Task: estimate the HSE06 result for Sr3Ir2Ga4 (C2/m).
Answer: calculated band gap 0.00 eV

Task: estimate the PBEsol result for the (110) surface of OsAl (Pm-3m) (6.4 Å film).
Answer: surface energy 2.70 J/m²

Task: estimate the SG4 result for RbMgAuTe2 (C2/m).
Answer: calculated widest gap near the Fermi level 1.969 eV and calculated gap between filled and empty levels 1.969 eV

Task: estimate the r²SCAN+rVV10 result for the (100) surface of Zn5S2SeTe2 (I-4m2) (8.1 Å slab).
Answer: ionization potential 5.38 eV

Q: What does GAM give for the (100) surface of Ag2ZnIn (I4/mmm) (4.1 Å film) (remark: doubtful)?
A: The density of states within about 0.2 eV of the Fermi level is 0.449 states/eV per atom.

Q: What does r2SCAN give for the (010) surface of Ti6O (Cmmm) (12.2 Å film)?
A: The mean distance to the nearest neighbour is 2.183 Å, the distance between the film's outermost nuclei is 10.84 Å and the shortest distance between two atoms is 2.006 Å.

Q: What does PBEsol give for Ti substituting for Zn in gahnite (zinc aluminate) (1/8 substitution) (remark: doubtful: the moment doesn't fit the electron count, so bands are partly filled on this k-mesh)?
A: The net spin moment of the cell is 1.894 μB and the largest spin moment on one atom is 1.220 μB.

Task: estimate the HSE06 result for a two-dimensional crystal of CdSn7O8 (Pmm2) (layer count 1) (remark: doubtful: it includes the strain energy of another functional's geometry).
Answer: formation energy -1.11 eV per atom

Task: estimate the MGGAC result for the (10-10) surface of Y2ZrZn3 (P-3m1) (8.4 Å slab).
Answer: work function 3.16 eV

Q: What does r2SCAN give for neutral Sb on the As site (site 1 of 2) in In3PAsSb (Pmm2) (24-atom supercell, elemental reference states)?
A: The formation energy is 0.41 eV.

Q: What does mBEEF give for Zn substituting for In in InAl5P3Sb3 (P3m1) (1/4 substitution) (remark: doubtful: the moment doesn't fit the electron count, so bands are partly filled on this k-mesh)?
A: The net spin moment of the cell is 0.556 μB and the largest spin moment on one atom is 0.060 μB.

Task: estimate the HSE06 result for the (11-20) surface of Sc4PtAu2Zn (R-3m) (9.4 Å film).
Answer: density of states within about 0.2 eV of the Fermi level 0.632 states/eV per atom